Calculated properties

arsenic incorporated at one Si lattice site 0.4 Å beneath the ZrSi₂(021) surface (Si-terminated), axes c < a < b; rev-vdW-DF2; signed vertical distance of As above the clean slab's top atoms: -0.31 Å; off-site displacement of As: 0.10 Å; nearest-neighbor As–Si distance: 2.58 Å; nearest-neighbor As–Zr distance: 2.80 Å; q_Bader(As): -0.77 e; maximum displacement of the host atoms: 0.05 Å